MgZn2S2Se [Cm], In substituting for Mg, 1 in 6
functional: r2SCAN
remark: doubtful: the moment doesn't fit the electron count, so bands are partly filled on this k-mesh
calculated maximum gap around the Fermi energy: 1.865 eV
calculated E$_{gap}$ (HOMO-LUMO): 0.000 eV

Ru$_4$GeSi$_3$ [P4/mmm], (110) slab, 10.4-Å-thick slab
functional: SG4
density of electronic states g(E) within roughly 0.2 eV on either side of the Fermi level: 0.378 states/eV per atom

BaCaScTaO$_6$ [F-43m]
functional: LDA
volume per atom: 12.9 Å³ per atom

Hf$_3$Au$_2$CuAl$_3$ [P-62m], (10-10) slab, 17.5-Å-thick slab
functional: r2SCAN
work function: 4.09 eV

ZnCd3Hg2S4Se2 [P1]
functional: Stillinger-Weber (force field)
volume per atom: 25.0 Å³ per atom

UPdSb$_2$ [P4/nmm], $\mathrm{Pb_{Sb}}$ (4-fold site), 1 out of 16
functional: SOGGA11
density of electronic states g(E) within roughly 0.4 eV on either side of the Fermi level: 1.750 states/eV per atom
near-E$_F$ spin polarization: 2.38 %
net spin magnetisation per cell: 0.532 μ_B
largest atomic spin magnetic moment: 1.740 μ_B

aluminum telluride [Cc], (010) slab, 6.3-Å-thick slab
functional: PBEsol
valence band maximum below the vacuum level: 5.13 eV

Cs2HfBr5I [I4mm]
functional: HSE06
volume per atom: 40.0 Å³ per atom

Ga$_5$N$_2$P$_2$As [Imm2], (100) slab, 3.6-Å-thick slab
functional: HISS
calculated direct gap E$_g$,dir: 1.695 eV

CaCoF$_4$ [I4$_1$/a], (001) slab, 10.9-Å-thick slab
functional: r2SCAN
valence band maximum below the vacuum level: 5.81 eV

Cr3FeCo4 [Fmm2]
functional: PET-OMat-S (machine-learned potential)
formation energy: 0.03 eV/atom

Sc$_6$Sb$_5$Te [C2/m]
functional: PBEsol
remark: without LO-TO splitting
maximum zone-center phonon frequency (no LO-TO splitting): 236 cm-1